Calculations on SiH3F* on Si-terminated NiSi2(111) with optB88-vdW//rev-vdW-DF2 (remark: the same calculation in rev-vdW-DF2 missed its lab check) yield an adsorption energy (negative if bound) of -0.29 eV and a formation energy (against HF(g), SiH4(g) and H2(g)) of -1.46 eV.
With r2SCAN-D4//ωB97X-D3(BJ), we obtain for the bimolecular gas-phase exchange PtCl2(CO)2 + SiH(CH3)3 → PtHCl(CO)2 + SiCl(CH3)3 (remark: not checked against measurements; a far lower saddle may exist) an activation enthalpy at 298 K (from separated reactants, singlet path) of 88.6 kJ/mol.
With r2SCAN ΔSCF, we obtain for an N atom (bonded to 1 Al at 2.06 Å and 4 Ti at 2.08 to 2.16 Å; bonded to the added Al; in the electrode's outer plane) at Al on Ti's site (0.3 Å outside the electrode's outer plane) in a stack of amorphous HfO2 between TiN(001) electrodes (remark: atoms' shifts narrowly missed their lab check; one small model of the interface; the stack has a lower, rebuilt form) a core-level N 1s binding energy (from the Fermi level, calibrated to one measured line) of 396.47 eV and a core-level N 1s binding-energy shift (relative to the mean line inside the electrode without the defect) of -0.66 eV.
Calculations on electron-impact cracking of AsO(OH) gas to As(OH)⁺ + O + 2e⁻ with r2SCAN-D4//ωB97X-D3(BJ) (remark: not checked against measurements) yield a thermochemical threshold energy at 0 K of 14.14 eV.
With r2SCAN+rVV10, we obtain for an N atom (bonded to 3 Rh of the surface) of reacted NF3 (split into N (on Rh) and 3 × F (on Rh)) on bare Rh(111) (coverage 1.01 per nm²) (remark: other products may be lower) a shortest bond length N-Rh (to the surface) of 1.87 Å, a longest bond length N-Rh (to the surface) of 1.89 Å and a height above the adsorbate-free surface's top heavy atom of 1.1 Å.
With r2SCAN with HSE06 band edges, we obtain for a Mg-for-Ga substitution in GaP (optimal growth conditions for doping, Mg at -1.25 eV and Ga at -0.86 eV on a chemical-potential scale where the pure elements are 0) (remark: not checked against measurements) a formation energy with Fermi level at valence band top (charge -1) of 1.58 eV and a formation energy with Fermi level in mid gap of 0.45 eV.
Calculations on the reaction N-AlMe2* + H → N-AlMe(CH2)* + H2 (hydrogen abstraction by a radical; following N-H* + AlMe3 → N-AlMe2* + CH4; the grafted Al is bonded to one N and one NH2 of the surface) on AlN(10-10), with one NH2 on each top Al and one H on each top N (0.93 nm² cell) with RPBE//r2SCAN+rVV10 (remark: not checked against measurements) yield an activation barrier (from the adsorbed state) of 0.08 eV, a transition-state energy (relative to the separated reactants) of 0.16 eV, a reverse barrier (from the adsorbed products) of 0.50 eV and an overall barrier (largest rise from any state to a later one, desorption included) of 0.16 eV.
Calculations on the gas-phase dissociative electron attachment e⁻ + ZrMe(OMe) → ZrMe⁻ + OCH3 with PBE0-D3(BJ)//ωB97X-D3(BJ) (remark: not checked against measurements; a ground state's spin is unsure) yield a thermochemical threshold energy at 0 K of 4.24 eV.